interstitial H in the SiO2/Si(110) interface region, amorphous SiO2 layer, 5.2 Å away from interface 2, bonded to 1 oxygen when the charge is +1 and to 1 silicon when it is -1 by HSE06 hybrid DFT (remark: one site in one model; one charge is only metastable; this method missed its lab check) → +1/-1 trap level above the silicon valence band edge 1.15 eV, E_CBM(Si) − ε(+1/-1) -0.02 eV, thermodynamic charge-state transition energy (+1/-1) measured from the valence band top of amorphous SiO2 4.74 eV, CTL (+1/-1) depth below the a-SiO2 CBM 2.73 eV